Calculations on tetragonal Ta₂ZrHfGe₂ (space group I4mm, tetragonal) with MACE-MPA-0 (machine-learned potential) yield an elastic stiffness constant C44 of 82.90 GPa and a VRH Poisson's ratio of 0.321.
Calculations on rhombohedral Y₂AsTe (space group R3m, rhombohedral) with SevenNet-0 (machine-learned potential) yield an elastic stiffness constant C44 of 31.35 GPa, a VRH Poisson's ratio of 0.311, a longitudinal wave velocity of the polycrystalline aggregate of 4.113 km/s, a polycrystalline transverse sound velocity of 2.154 km/s and a θD^el of 238.0 K.
With PET-MAD-S 1.6 (machine-learned potential), we obtain for tetragonal Al₂S₂Se (space group I4₁md, tetragonal) an elastic stiffness constant C44 of 23.50 GPa, a VRH Poisson's ratio of 0.212, a longitudinal wave velocity of the polycrystalline aggregate of 4.815 km/s, a polycrystalline transverse sound velocity of 2.909 km/s and a θD^el of 329.3 K.
With PET-MAD-S 1.6+D3(BJ) (machine-learned potential), we obtain for rhombohedral KFrBr₂ (space group R3̄m, rhombohedral) an elastic stiffness constant C44 of 9.59 GPa, a VRH Poisson's ratio of 0.265, a longitudinal wave velocity of the polycrystalline aggregate of 2.303 km/s, a polycrystalline transverse sound velocity of 1.302 km/s and a θD^el of 123.5 K.